{"compound": "ZrCp(NMe2)3 adsorbed on bare Ru(0001)", "system": "coverage 0.99 per nm², intact", "method": "vdW-DF2", "remark": "partly dissociated, with a bond stretched by over 18%", "shortest bond from adsorbate Zr to surface Ru [Å]": 2.82}